Relaxed structures from a DFT study of these cases:
- an O vacancy with added 2 H near the interface of orthorhombic HfO2(100) on amorphous SiO2
- an O vacancy near the interface of orthorhombic HfO2(100) on amorphous SiO2

They can include metastable forms and reference structures, such as a clean host or a free molecule. Learned potentials proposed many of the starting structures, and made any amorphous part.

A periodic cell (H2Hf50O173Si37, charge +3, net moment 1 μB), relaxed in HSE06:
262
Lattice="11.2608 0 0 0.0512 11.2991 0 0 0 25.829" pbc="T T T"
O 11.154 10.216 0.045
O 2.849 6.001 0.122
O 6.71 1.06 0.151
O 4.928 7.65 0.199
O 9.269 1.88 0.295
O 0.329 6.737 0.293
O 7.234 8.831 0.267
O 4.857 4.119 0.438
O 2.442 10.906 0.383
Hf 2.409 1.816 0.924
Hf 9.077 4.081 0.926
Hf 1.078 4.933 0.915
Hf 3.537 9.265 1.032
Hf 4.604 5.874 1.23
Hf 11.246 8.544 1.155
Hf 6.803 10.667 1.245
Hf 5.886 2.764 1.342
Hf 10.425 0.586 1.424
Hf 8.19 7.352 1.372
O 4.223 1.58 1.794
O 8.756 10.686 1.763
O 10.866 3.685 1.851
O 6.537 6.163 1.87
O 1.846 8.41 1.884
O 7.677 3.301 2.416
O 2.022 3.371 2.441
O 5.315 10.048 2.399
O 0.939 1.073 2.466
O 9.884 7.881 2.529
O 3.242 5.551 2.643
O 8.851 5.567 2.569
O 4.154 7.869 2.621
O 6.474 0.994 2.727
O 10.998 10.164 2.676
O 0.729 6.103 2.938
O 7.482 8.612 2.986
O 9.777 1.601 3.124
O 5.307 3.933 3.063
O 3.013 10.668 3.052
Hf 4.588 0.494 3.575
Hf 0.27 2.812 3.587
Hf 7.026 5.067 3.605
Hf 2.415 7.278 3.564
Hf 9.235 9.635 3.673
Hf 5.628 8.547 3.921
Hf 7.93 1.785 3.993
Hf 3.428 4.029 3.977
Hf 10.266 6.256 3.974
Hf 1.255 10.818 3.967
O 3.489 1.937 4.49
O 10.316 4.201 4.529
O 5.813 6.484 4.478
O 1.26 8.727 4.504
O 8.089 11.035 4.54
O 9.549 8.05 5.025
O 5.056 10.303 5.016
O 0.514 1.271 5.062
O 7.296 3.534 5.052
O 2.751 5.785 5.099
O 1.679 3.518 5.219
O 8.436 5.787 5.188
O 3.936 8.04 5.229
O 6.173 1.275 5.316
O 10.679 10.317 5.275
O 4.668 4.234 5.721
O 0.167 6.483 5.726
O 6.932 8.78 5.672
O 2.44 11.028 5.746
O 9.137 1.994 5.779
Hf 2.302 1.772 6.249
Hf 9.087 4.047 6.234
Hf 4.577 6.302 6.203
Hf 0.089 8.565 6.22
Hf 6.848 10.822 6.23
Hf 8.095 7.382 6.525
Hf 10.335 0.602 6.6
Hf 5.855 2.854 6.606
Hf 1.37 5.094 6.608
Hf 3.638 9.621 6.563
O 6.403 6.21 7.11
O 1.927 8.476 7.115
O 4.125 1.737 7.19
O 10.901 3.954 7.192
O 8.65 10.772 7.192
O 9.861 7.92 7.606
O 5.392 10.198 7.631
O 0.835 1.126 7.677
O 7.621 3.422 7.707
O 3.169 5.62 7.673
O 8.751 5.647 7.795
O 4.286 7.939 7.834
O 1.994 3.367 7.912
O 11.015 10.159 7.862
O 6.522 1.139 7.958
O 0.791 6.233 8.348
O 7.513 8.524 8.321
O 5.281 3.94 8.412
O 3.054 10.761 8.383
O 9.747 1.735 8.463
Hf 2.534 7.389 8.795
Hf 9.207 9.655 8.832
Hf 4.733 0.597 8.869
Hf 0.176 2.854 8.906
Hf 6.934 5.207 8.852
Hf 10.17 6.339 9.088
Hf 3.462 4.045 9.233
Hf 5.694 8.67 9.239
Hf 1.214 10.813 9.179
Hf 7.877 1.963 9.287
O 1.3 8.745 9.647
O 5.679 6.574 9.683
O 10.288 4.315 9.822
O 3.567 1.948 9.931
O 8.358 11.255 9.99
O 2.748 5.807 10.226
O 9.615 8.07 10.168
O 5.159 10.425 10.226
O 0.561 1.235 10.302
O 7.291 3.724 10.392
O 8.387 5.969 10.374
O 10.73 10.267 10.461
O 6.198 1.456 10.61
O 1.656 3.518 10.566
O 3.886 8.156 10.555
O 7.017 8.957 10.906
O 4.629 4.288 11.04
O 11.288 6.463 11.013
O 2.345 10.86 11.129
O 9.109 2.249 11.184
Hf 0.181 8.477 11.297
Hf 2.315 1.577 11.408
Hf 4.505 6.376 11.405
Hf 9.739 0.416 11.508
Hf 9.009 4.321 11.47
Hf 1.34 5.178 11.695
Hf 6.636 10.945 11.66
Hf 8.222 7.607 11.787
Hf 5.936 3.078 12.081
O 6.415 6.392 12.139
Hf 3.357 9.45 12.282
O 1.774 8.266 12.362
O 10.886 3.993 12.455
O 8.378 11.007 12.575
O 9.891 8.594 12.74
O 2.929 5.882 12.792
O 3.465 1.158 12.978
O 8.872 5.9 12.99
O 6.068 1.306 13.116
O 5.101 10.425 13.053
O 1.947 3.413 13.243
O 7.522 3.892 13.154
O 4.622 7.709 13.176
Si 0.39 2.865 13.284
O 10.829 10.903 13.354
O 7.299 8.315 13.487
O 4.61 3.543 13.578
Si 6.132 7.251 13.557
Si 4.76 0.583 13.787
O 0.806 5.918 13.823
H 0.158 -0.001 13.967
Si 7.872 5.209 14.121
Si 10.22 9.476 14.065
O 2.677 9.952 14.141
H 11.262 6.228 14.244
Si 2.368 6.223 14.314
Si 3.249 3.584 14.388
O 10.994 2.4 14.615
O 6.543 6.054 14.6
O 0.285 8.845 14.722
O 2.943 4.982 15.146
O 2.501 7.538 15.173
Si 1.856 9.033 15.162
O 9.084 9.624 15.17
O 4.731 0.719 15.402
O 2.876 2.429 15.443
O 8.744 4.983 15.452
O 0.317 0.256 15.929
Si 10.984 1.745 16.11
Si 4.083 1.873 16.383
O 9.467 7.349 16.392
O 9.435 1.631 16.48
O 5.034 3.189 16.544
Si 9.369 5.775 16.746
Si 9.123 8.921 16.654
O 1.754 9.563 16.695
O 10.797 5.069 17.026
O 0.551 2.7 17.091
Si 0.504 10.472 17.177
O 7.467 3.08 17.326
O 7.712 9.098 17.435
O 10.383 9.641 17.385
Si 8.68 2.167 17.811
Si 6.014 3.586 17.778
O 3.623 1.423 17.863
Si 11.091 3.816 18.037
O 8.593 5.563 18.111
O 6.072 5.153 18.19
O 0.685 0.109 18.468
O 8.156 0.892 18.616
O 9.761 3.076 18.61
Si 7.014 8.878 18.916
O 5.541 2.709 19.039
Si 7.315 5.795 19.052
O 5.401 8.981 19.154
Si 4.219 1.836 19.345
O 0.746 4.26 19.254
O 7.319 7.364 19.337
O 1.24 6.837 19.61
O 0.641 9.354 19.878
O 7.69 9.955 19.901
Si 8.414 0.061 19.974
Si 0.306 10.911 19.962
O 4.658 0.506 20.113
O 10.013 11.094 20.186
Si 1.172 5.382 20.316
O 3.279 2.658 20.384
O 3.061 8.607 20.414
O 7.476 5.029 20.451
Si 1.512 8.171 20.49
Si 4.655 8.715 20.592
O 2.641 5.098 20.886
O 1.009 0.418 21.111
O 7.952 0.975 21.188
O 5.084 4.343 21.202
O 5.207 7.384 21.325
Si 3.567 3.908 21.412
O 0.178 5.455 21.597
Si 4.669 0.136 21.695
Si 6.575 4.6 21.724
O 5.024 9.864 21.672
O 0.921 7.926 21.981
O 7.189 3.25 22.326
O 3.26 0.414 22.373
Si 7.218 1.653 22.415
Si 1.691 0.639 22.542
O 5.745 1.011 22.517
Si 0.397 6.587 22.745
O 6.487 5.75 22.86
Si 5.464 7.003 22.875
O 3.353 3.677 23.007
O 1.39 2.111 23.14
O 4.076 6.698 23.63
O 10.313 6.691 23.628
O 1.222 10.862 23.649
O 6.175 8.213 23.713
O 8.081 1.35 23.76
O 1.587 6.249 23.774
Si 2.511 2.832 24.098
Si 2.791 6.949 24.603
O 3.321 1.735 24.946
O 2.626 8.468 25.14
Si 7.905 1.889 25.241
Si 10.13 6.396 25.219
Si 5.871 8.676 25.204
Si 1.138 11.05 25.227
O 1.867 3.55 25.469
O 10.629 4.75 25.494
O 7.414 3.387 25.611
O 5.2 10.094 25.611
O 0.586 1.215 25.767
O 8.594 5.854 25.798
O 9.636 7.944 25.813

A periodic cell (H2Hf50O173Si37, charge +2), relaxed in HSE06:
262
Lattice="11.2608 0 0 0.0512 11.2991 0 0 0 25.829" pbc="T T T"
O 11.136 10.222 0.028
O 6.69 1.077 0.132
O 2.847 6.007 0.1
O 4.911 7.662 0.232
O 9.252 1.89 0.268
O 0.32 6.755 0.281
O 7.218 8.849 0.276
O 4.857 4.142 0.39
O 2.421 10.913 0.375
Hf 2.385 1.821 0.923
Hf 9.06 4.096 0.912
Hf 1.075 4.951 0.905
Hf 3.523 9.287 1.061
Hf 4.589 5.865 1.238
Hf 11.222 8.559 1.153
Hf 6.779 10.69 1.242
Hf 5.867 2.785 1.314
Hf 10.406 0.599 1.407
Hf 8.171 7.37 1.376
O 8.732 10.703 1.75
O 4.205 1.611 1.782
O 10.848 3.704 1.826
O 6.52 6.189 1.858
O 1.826 8.421 1.866
O 0.915 1.092 2.439
O 7.646 3.325 2.39
O 1.994 3.384 2.422
O 5.302 10.058 2.403
O 9.859 7.906 2.529
O 3.172 5.567 2.598
O 8.827 5.59 2.567
O 6.447 1.021 2.706
O 4.113 7.899 2.68
O 10.979 10.184 2.657
O 0.688 6.134 2.924
O 5.27 4.008 3.005
O 7.46 8.619 3
O 2.998 10.695 3.015
O 9.75 1.627 3.093
Hf 4.576 0.513 3.575
Hf 0.238 2.838 3.573
Hf 7.007 5.1 3.599
Hf 2.359 7.289 3.566
Hf 9.207 9.666 3.671
Hf 7.906 1.813 3.979
Hf 3.401 4.057 3.952
Hf 10.231 6.29 3.983
Hf 5.611 8.564 3.959
Hf 1.244 10.84 3.953
O 3.475 1.971 4.457
O 10.289 4.237 4.502
O 5.8 6.5 4.479
O 1.247 8.763 4.492
O 8.054 11.068 4.517
O 0.502 1.292 5.013
O 7.266 3.568 5.027
O 9.517 8.089 5.035
O 5.029 10.331 5.021
O 2.738 5.808 5.061
O 1.657 3.546 5.193
O 8.415 5.827 5.215
O 10.654 10.354 5.23
O 6.144 1.31 5.293
O 3.973 8.052 5.341
O 9.114 2.039 5.736
O 4.651 4.258 5.687
O 0.161 6.535 5.698
O 6.917 8.819 5.694
O 2.448 11.056 5.723
Hf 2.293 1.8 6.229
Hf 9.059 4.084 6.235
Hf 4.568 6.281 6.224
Hf 11.293 8.624 6.214
Hf 6.816 10.867 6.247
Hf 10.31 0.642 6.565
Hf 5.849 2.883 6.608
Hf 1.342 5.124 6.576
Hf 8.069 7.431 6.577
Hf 3.636 9.662 6.619
O 10.878 3.989 7.134
O 6.374 6.27 7.148
O 1.879 8.537 7.094
O 4.097 1.817 7.189
O 8.631 10.813 7.151
O 0.811 1.18 7.59
O 3.114 5.68 7.631
O 9.838 7.972 7.63
O 5.384 10.248 7.649
O 7.611 3.47 7.69
O 8.742 5.705 7.849
O 10.988 10.21 7.807
O 6.48 1.217 7.928
O 1.965 3.421 7.894
O 4.184 8.052 8.055
O 0.723 6.266 8.311
O 9.736 1.776 8.391
O 5.267 4.017 8.383
O 7.479 8.567 8.382
O 3.042 10.85 8.369
Hf 2.358 7.44 8.761
Hf 4.708 0.677 8.904
Hf 0.152 2.926 8.866
Hf 6.96 5.218 8.873
Hf 9.161 9.749 8.865
Hf 1.185 10.903 9.117
Hf 3.453 4.036 9.234
Hf 10.139 6.473 9.178
Hf 7.906 1.926 9.296
Hf 5.684 8.742 9.357
O 1.252 8.836 9.664
O 10.346 4.42 9.82
O 5.74 6.622 9.755
O 8.123 11.224 9.863
O 3.51 2.003 9.955
O 0.601 1.353 10.142
O 2.805 5.9 10.196
O 9.578 8.184 10.242
O 5.161 10.52 10.243
O 7.344 3.742 10.383
O 8.394 6 10.449
O 10.641 10.449 10.355
O 6.189 1.523 10.597
O 1.672 3.641 10.567
O 4.664 4.296 10.996
O 0.114 6.619 11.012
O 4.117 8.281 10.983
O 9.221 2.263 11.086
O 7 8.948 11.071
O 2.165 10.969 11.078
Hf 4.551 6.353 11.356
Hf 0.109 8.74 11.411
Hf 2.162 1.686 11.509
Hf 9.107 4.287 11.461
Hf 6.752 10.979 11.647
Hf 10.106 0.548 11.717
Hf 1.397 5.311 11.656
Hf 8.18 7.558 11.93
Hf 6.006 3.046 12.035
O 1.779 8.417 12.309
Hf 3.241 9.741 12.29
O 6.267 6.31 12.382
H 0.432 1.51 12.499
O 11.007 4.187 12.503
O 8.502 11.192 12.497
O 2.925 6.064 12.849
O 3.421 0.875 12.921
O 9.858 8.277 12.862
O 8.846 5.766 12.998
O 10.987 10.419 12.983
O 6.052 1.256 13.074
O 5.182 10.315 13.079
O 7.67 3.674 13.178
O 2 3.476 13.274
O 4.618 3.397 13.452
O 7.298 8.086 13.731
Si 4.782 0.482 13.759
Si 0.432 3.707 13.891
Si 6.243 6.935 13.926
Si 10.312 9.354 14.027
Si 8.067 4.941 14.179
O 4.699 7.262 14.232
Si 3.334 3.611 14.348
O 2.769 9.802 14.261
Si 3.291 6.464 14.431
O 11.037 2.43 14.551
O 0.653 5.04 14.74
O 6.761 5.679 14.806
O 0.294 8.739 14.824
O 3.417 5.023 15.12
O 9.149 9.627 15.107
Si 1.849 8.941 15.247
O 2.373 7.399 15.312
O 4.715 0.695 15.37
O 2.916 2.493 15.429
O 9.039 4.803 15.462
H 0.477 5.136 15.696
O 0.318 0.252 15.929
Si 11.013 1.746 16.027
Si 4.097 1.858 16.349
O 9.465 1.661 16.435
O 9.421 7.319 16.384
O 5.115 3.116 16.528
Si 9.124 8.919 16.584
Si 9.445 5.753 16.748
O 1.734 9.55 16.76
O 0.566 2.73 17.029
O 10.905 5.142 17.169
Si 0.468 10.477 17.165
O 7.511 3.025 17.385
O 7.696 9.109 17.358
O 10.35 9.628 17.38
O 3.604 1.437 17.835
Si 8.756 2.128 17.805
Si 6.048 3.525 17.785
Si 11.156 3.78 18.071
O 8.603 5.48 18.064
O 6.082 5.096 18.187
O 0.591 0.128 18.47
O 8.303 0.825 18.607
O 9.821 3.047 18.62
Si 7.025 8.859 18.842
O 5.547 2.657 19.044
Si 7.338 5.763 19.008
O 5.416 8.943 19.128
O 7.348 7.339 19.232
Si 4.199 1.817 19.322
O 0.817 4.181 19.303
O 1.262 6.795 19.603
O 0.742 9.347 19.822
O 7.696 9.917 19.854
Si 0.317 10.879 19.964
Si 8.513 11.293 19.978
O 4.589 0.464 20.076
Si 1.203 5.35 20.334
O 10.029 10.955 20.304
O 3.292 2.655 20.383
O 7.498 5.054 20.44
O 3.107 8.53 20.434
Si 1.546 8.139 20.466
Si 4.699 8.686 20.581
O 2.672 5.098 20.917
O 1.032 0.41 21.093
O 7.955 0.933 21.16
O 5.112 4.331 21.192
O 5.284 7.375 21.328
Si 3.598 3.895 21.416
O 0.194 5.441 21.603
O 5.058 9.855 21.645
Si 4.66 0.118 21.662
Si 6.603 4.599 21.708
O 0.902 7.927 21.943
O 7.232 3.239 22.275
O 3.267 0.371 22.382
O 5.733 1.033 22.448
Si 7.223 1.641 22.372
Si 1.699 0.629 22.531
Si 0.397 6.597 22.735
O 6.505 5.727 22.868
Si 5.491 6.991 22.885
O 3.387 3.661 23.01
O 1.412 2.11 23.116
O 4.089 6.703 23.619
O 10.313 6.706 23.617
O 1.206 10.865 23.637
O 8.054 1.339 23.738
O 6.183 8.198 23.741
O 1.595 6.282 23.756
Si 2.519 2.829 24.095
Si 2.801 6.969 24.594
O 3.316 1.731 24.948
O 2.642 8.485 25.131
Si 7.888 1.899 25.216
Si 10.122 6.412 25.212
Si 5.852 8.679 25.223
Si 1.122 11.056 25.216
O 1.861 3.557 25.454
O 10.618 4.767 25.477
O 7.405 3.4 25.577
O 5.183 10.102 25.612
O 0.568 1.223 25.742
O 8.584 5.871 25.793
O 9.621 7.957 25.806

A periodic cell (H2Hf50O173Si37, charge +2), relaxed in HSE06:
262
Lattice="11.2608 0 0 0.0512 11.2991 0 0 0 25.829" pbc="T T T"
O 11.132 10.221 0.027
O 6.685 1.078 0.127
O 2.847 6.007 0.104
O 4.913 7.657 0.232
O 9.246 1.891 0.267
O 0.316 6.755 0.286
O 7.215 8.848 0.275
O 4.852 4.142 0.39
O 2.416 10.911 0.375
Hf 2.379 1.82 0.923
Hf 9.055 4.099 0.909
Hf 1.071 4.949 0.898
Hf 3.521 9.285 1.058
Hf 4.585 5.864 1.242
Hf 11.218 8.561 1.157
Hf 6.773 10.69 1.237
Hf 5.861 2.783 1.312
Hf 10.399 0.598 1.405
Hf 8.167 7.37 1.376
O 8.725 10.701 1.748
O 4.199 1.61 1.784
O 10.844 3.702 1.821
O 6.517 6.186 1.858
O 1.822 8.421 1.866
O 0.908 1.09 2.438
O 7.64 3.325 2.388
O 1.988 3.383 2.42
O 5.297 10.058 2.401
O 9.854 7.905 2.532
O 3.168 5.566 2.604
O 8.823 5.588 2.563
O 6.441 1.02 2.701
O 4.109 7.896 2.675
O 10.972 10.184 2.656
O 0.683 6.132 2.926
O 5.263 4.005 3.005
O 7.453 8.614 3
O 2.992 10.694 3.018
O 9.743 1.625 3.091
Hf 4.571 0.512 3.575
Hf 0.23 2.836 3.57
Hf 7 5.098 3.598
Hf 2.355 7.288 3.566
Hf 9.198 9.664 3.67
Hf 7.897 1.81 3.975
Hf 3.392 4.054 3.953
Hf 10.226 6.287 3.981
Hf 5.603 8.56 3.957
Hf 1.237 10.837 3.951
O 3.463 1.966 4.457
O 10.277 4.232 4.496
O 5.787 6.496 4.478
O 1.237 8.758 4.492
O 8.041 11.064 4.514
O 0.492 1.289 5.013
O 7.254 3.563 5.024
O 9.508 8.085 5.035
O 5.018 10.326 5.02
O 2.726 5.805 5.067
O 1.649 3.543 5.193
O 8.404 5.823 5.205
O 10.644 10.348 5.227
O 6.129 1.306 5.286
O 3.959 8.048 5.334
O 9.103 2.033 5.731
O 4.636 4.255 5.688
O 0.147 6.527 5.702
O 6.905 8.814 5.693
O 2.433 11.05 5.726
Hf 2.28 1.795 6.227
Hf 9.047 4.078 6.228
Hf 4.554 6.279 6.226
Hf 11.285 8.619 6.213
Hf 6.802 10.863 6.244
Hf 10.3 0.636 6.561
Hf 5.831 2.876 6.607
Hf 1.331 5.12 6.578
Hf 8.059 7.424 6.57
Hf 3.623 9.654 6.616
O 10.871 3.975 7.119
O 6.364 6.26 7.139
O 1.871 8.523 7.092
O 8.621 10.805 7.143
O 4.081 1.803 7.185
O 0.802 1.175 7.597
O 3.103 5.674 7.645
O 9.828 7.964 7.628
O 5.369 10.239 7.648
O 7.598 3.456 7.682
O 8.732 5.697 7.832
O 10.981 10.204 7.802
O 6.459 1.205 7.918
O 1.95 3.418 7.905
O 4.178 8.037 8.046
O 0.714 6.258 8.318
O 9.724 1.758 8.382
O 5.246 4.007 8.383
O 7.471 8.558 8.375
O 3.026 10.837 8.373
Hf 2.351 7.433 8.765
Hf 4.69 0.671 8.904
Hf 0.131 2.921 8.859
Hf 6.95 5.202 8.858
Hf 9.148 9.739 8.855
Hf 1.17 10.907 9.118
Hf 3.427 4.038 9.25
Hf 10.125 6.458 9.169
Hf 7.889 1.906 9.285
Hf 5.675 8.736 9.345
O 5.757 6.618 9.744
O 1.235 8.833 9.656
O 10.293 4.399 9.764
O 8.081 11.197 9.841
O 3.482 1.995 9.951
O 0.578 1.364 10.163
O 2.793 5.912 10.227
O 9.571 8.172 10.24
O 5.144 10.509 10.24
O 10.623 10.447 10.347
O 7.318 3.725 10.371
O 8.371 5.99 10.435
O 6.167 1.512 10.594
O 1.685 3.676 10.608
O 4.666 4.283 10.997
O 0.088 6.583 11.028
O 4.115 8.267 10.958
O 9.176 2.222 11.055
O 6.984 8.931 11.076
O 2.147 10.967 11.078
Hf 4.571 6.336 11.34
Hf 9.088 4.257 11.42
Hf 0.093 8.726 11.397
Hf 2.15 1.699 11.514
Hf 6.743 10.968 11.636
Hf 10.108 0.543 11.716
Hf 1.421 5.36 11.732
Hf 8.166 7.542 11.925
Hf 6.003 3.032 12.042
Hf 3.229 9.714 12.249
O 1.773 8.364 12.272
O 10.97 4.014 12.365
O 6.245 6.302 12.429
O 8.504 11.169 12.478
H 0.427 1.476 12.559
O 3.421 0.903 12.912
O 3.049 6.09 12.872
O 9.852 8.251 12.857
O 8.882 5.739 12.964
O 10.992 10.389 12.963
O 6.051 1.239 13.075
O 5.157 10.304 13.055
O 7.691 3.654 13.171
O 2.005 3.48 13.284
O 4.628 3.406 13.472
Si 4.769 0.468 13.748
O 7.328 8.055 13.749
Si 0.419 3.74 13.777
Si 6.275 6.905 13.984
Si 10.309 9.336 14.01
Si 8.123 4.918 14.162
O 0.708 5.306 14.207
O 2.751 9.787 14.211
Si 3.341 3.593 14.368
O 4.768 7.226 14.419
H 11.282 5.891 14.541
Si 3.34 6.452 14.479
O 11.074 2.601 14.656
O 6.836 5.641 14.828
O 0.293 8.698 14.796
O 9.158 9.63 15.094
O 3.36 4.996 15.154
Si 1.848 8.931 15.219
O 2.38 7.398 15.305
O 4.707 0.663 15.362
O 2.914 2.457 15.425
O 9.168 4.839 15.399
O 0.346 0.311 15.916
Si 11.057 1.809 16.08
Si 4.097 1.827 16.346
O 9.482 7.331 16.371
O 9.502 1.701 16.458
O 5.115 3.088 16.511
Si 9.149 8.926 16.575
Si 9.494 5.76 16.745
O 1.736 9.573 16.715
O 0.612 2.734 17.12
Si 0.487 10.513 17.138
O 10.918 5.16 17.216
O 7.718 9.097 17.346
O 7.515 3.042 17.365
O 10.366 9.668 17.353
O 3.609 1.415 17.834
Si 8.767 2.165 17.817
Si 6.042 3.517 17.767
O 8.547 5.495 17.985
Si 11.171 3.815 18.108
O 6.048 5.089 18.171
O 0.633 0.13 18.459
O 8.297 0.858 18.607
O 9.818 3.087 18.642
Si 7.04 8.862 18.831
O 5.552 2.645 19.027
Si 7.314 5.763 18.97
O 5.433 8.97 19.129
O 7.332 7.336 19.219
Si 4.201 1.813 19.319
O 0.827 4.193 19.351
O 1.303 6.81 19.624
O 0.727 9.346 19.824
O 7.736 9.915 19.83
Si 8.473 0.009 19.964
Si 0.336 10.888 19.951
O 4.587 0.465 20.084
O 10.05 11.004 20.279
O 3.298 2.661 20.375
O 7.498 5.049 20.398
Si 1.224 5.37 20.359
O 3.117 8.59 20.44
Si 1.563 8.164 20.478
Si 4.714 8.715 20.582
O 2.688 5.106 20.95
O 1.059 0.404 21.086
O 7.95 0.913 21.164
O 5.126 4.317 21.185
O 5.272 7.388 21.323
Si 3.611 3.89 21.419
O 0.201 5.471 21.614
Si 4.673 0.13 21.67
Si 6.62 4.602 21.681
O 5.099 9.872 21.651
O 0.928 7.952 21.96
O 7.266 3.25 22.251
O 3.279 0.358 22.398
O 5.731 1.07 22.446
Si 7.231 1.652 22.365
Si 1.71 0.623 22.53
Si 0.406 6.623 22.745
O 6.52 5.736 22.836
Si 5.495 6.991 22.874
O 3.408 3.647 23.014
O 1.423 2.106 23.113
O 4.099 6.691 23.62
O 10.319 6.73 23.623
O 1.204 10.865 23.636
O 8.054 1.349 23.735
O 6.185 8.194 23.739
O 1.6 6.287 23.765
Si 2.528 2.825 24.094
Si 2.813 6.966 24.596
O 3.318 1.727 24.955
O 2.653 8.484 25.128
Si 7.883 1.901 25.214
Si 10.12 6.417 25.213
Si 5.851 8.674 25.22
Si 1.118 11.056 25.215
O 1.862 3.555 25.45
O 10.615 4.771 25.472
O 7.4 3.402 25.576
O 5.18 10.098 25.608
O 0.564 1.222 25.741
O 8.581 5.874 25.789
O 9.617 7.96 25.811
